Computed values

r2SCAN meta-GGA predicts that tetragonal Sr2NiRh4As3 (P-4m2, tetragonal) has a ΔEf of -0.7 eV atom⁻¹.
r2SCAN+rVV10 gives RbSiSe3 (P-1) a density of states effective mass for electrons of 1.7 mₑ, a CB effective density of states at 300 K of 5.6e+19 cm^-3, a ΔE to next CB of 0.74 eV, a valence-band hole effective mass of 1.7 mₑ, a hole DOS effective mass of 2.9 mₑ and a valence-band effective DOS at 300 K of 1.2e+20 cm^-3.
r2SCAN meta-GGA gives Rb3K2TlF6 (C2/m) a band gap pressure coefficient of -18.7 meV/GPa, a calculated dE_g/d ln V of 0.62 eV, a calculated slope of the minimum direct gap vs. ln(V/V0) of 1.08 eV and a modulus of hydrostatic compression of 33.2 GPa.
r2SCAN+U+rVV10 gives orthorhombic CoWTeO6 (P21212, orthorhombic) a cell volume per atom of 13 Å3/atom.
HSE06 hybrid DFT predicts that monoclinic YAc2MoO6 (P21/c, monoclinic) has a calculated smallest direct band-gap energy Eg,dir of 3.27 eV.
r2SCAN+rVV10 gives monoclinic K2LaYS4 (P2/m, monoclinic) an E above hull of 11 meV atom⁻¹, a crystal binding energy relative to isolated atoms of 5.03 eV atom⁻¹ and a mass per unit volume of 3.33 g cm⁻³.
r2SCAN+U gives tetragonal BiMnRhO6 (P42nm, tetragonal) a mass per unit volume of 7.52 g cm⁻³.
r2SCAN meta-GGA gives Ba2SrPt7B2 (R-3m) a spectral reflectance R(λ) at 450 nm of 46 %, a spectral reflectance R(λ) at 550 nm of 48 %, a spectral reflectance R(λ) at 633 nm of 55 % and a spectral reflectance R(λ) at 650 nm of 56 %.
r2SCAN meta-GGA gives monoclinic MgPd8P2 (C2/m, monoclinic) a width of the hyperbolic region of 0.00 eV and a mean ε2 over 800–2500 nm (interband only, no Drude term) of 40.
r2SCAN meta-GGA predicts that monoclinic Sc2Zr4N3S3 (C2/c, monoclinic) has a nearest-neighbour Sc–N distance of 2.24 Å, a nearest-neighbour Zr–N distance of 2.27 Å and a nearest-neighbour Sc–S distance of 2.63 Å.
r2SCAN meta-GGA gives Mg6PdPt5 (Cmmm) a width of the hyperbolic region of 0.00 eV and a mean ε2 over 800–2500 nm (interband only, no Drude term) of 22.
r2SCAN+rVV10 predicts that orthorhombic Ag2HgSnSe2S2 (Fmm2, orthorhombic) has a C44 of 12.3 GPa, a C55 of 18.2 GPa and a C66 of 5.9 GPa.
r2SCAN+rVV10 predicts that monoclinic Sc2In3NpSe6 (C2/m, monoclinic) has a mean atoms-in-molecules (AIM) charge on Sc of 1.77 e, a mean atoms-in-molecules (AIM) charge on In of 0.64 e, a mean atoms-in-molecules (AIM) charge on Np of 1.77 e and a mean atoms-in-molecules (AIM) charge on Se of -1.21 e.
HSE06 hybrid DFT gives trigonal CsMgCrCl6 (P312, trigonal) a calculated smallest direct band-gap energy Eg,dir of 4.18 eV.
r2SCAN meta-GGA predicts that orthorhombic YbPdGe (Imm2, orthorhombic) has a D(EF) of 1.23 per eV per atom.
r2SCAN meta-GGA predicts that tetragonal HfCuSn2 (P4/nmm, tetragonal) has a DOS at EF with SOC of 0.47 per eV per atom.